Calculated properties

r2SCAN run on substitutional Fe on an In site with added H near the amorphous HfO2/amorphous In2O3 interface, 3.0 angstroms inside the In2O3 (amorphous) from interface 1 (remark: one site in one model; the glass itself may hold the carrier; includes a wider rearrangement of the stack; involves a charge at which the stack's own anions bond to each other; not checked against measurements) finished: +4/+3 CTL referenced to the VBM of amorphous In2O3 = 1.05 eV, +4/+2 CTL referenced to the VBM of amorphous In2O3 = 0.58 eV, +3/+1 CTL referenced to the VBM of amorphous In2O3 = 0.62 eV